DFT results

Crystal & Symmetry & Theory & Result \\
\hline
trigonal Ag1 Pt2 Se3 & P-3m1 & r2SCAN meta-GGA & bulk over shear modulus 2.83; longitudinal sound speed 3.08 km/s; transverse sound speed 1.51 km/s; mean sound speed 1.69 km/s; Debye temperature 183 K; minimum lattice thermal conductivity 0.45 W/(m K) \\
MgGeO3 & Pmma & r2SCAN meta-GGA & field gradient Vzz (Mg) 4.69 ×10²¹ V/m²; field gradient's asymmetry (Mg) 0.13; quadrupole coupling size (Mg) 22.6 MHz; highest NQR line (Mg) 6.75 MHz; field gradient Vzz (Ge) -7.87 ×10²¹ V/m²; field gradient's asymmetry (Ge) 0.70 \\
Fe2Sb3Te & Pm & r2SCAN meta-GGA & states at Fermi level with spin-orbit coupling 0.30 per eV per atom \\
rhombohedral Li1 S2 U1 & R-3m & HSE06 hybrid DFT & computed band gap 0.00 eV \\